{"formula": "ScNiAl₂ intermetallic", "sg": "P4/mmm, #123", "xc": "r2SCAN", "remark": "doubtful: it includes the strain energy of another functional's geometry", "energy of mixing from ScAl and NiAl in the Pm-3m structure [meV/atom]": 157.6}